DFT results

r2SCAN+rVV10 predicts that a full inhibitor layer of diethyl disulfide (bound by Et2S2 → 2 C2H5S*) on bare W(110) surface (1.48 nm² cell, 2.7 molecules per nm²) has a diameter of the largest hole left once the weakest-bound molecule is removed of 2.8 Å, a fractional surface coverage by the molecules' van der Waals spheres of 0.93, a maximum gap diameter, d_max of 1.1 Å and a mean vertical distance from the surface to the molecules' topmost atoms of 5.2 Å.

r2SCAN+rVV10 gives a full inhibitor layer of isopropanol (bound by iPrOH → C3H7O* + ½ H2) on bare Ru(0001) surface (1.57 nm² cell, 3.8 molecules per nm²) a diameter of the largest hole left once the weakest-bound molecule is removed of 3.6 Å, a fractional surface coverage by the molecules' van der Waals spheres of 0.88, a maximum gap diameter, d_max of 2.4 Å and a mean vertical distance from the surface to the molecules' topmost atoms of 4.6 Å.

r2SCAN+rVV10 gives a full inhibitor layer of aniline (bound by aniline → C6H6N* + ½ H2) on bare Mo(110) (1.54 nm² cell, 2.6 molecules per nm²) a diameter of the largest hole left once the weakest-bound molecule is removed of 4.7 Å, a fractional surface coverage by the molecules' van der Waals spheres of 0.93, a maximum gap diameter, d_max of 1.1 Å and a mean vertical distance from the surface to the molecules' topmost atoms of 2.8 Å.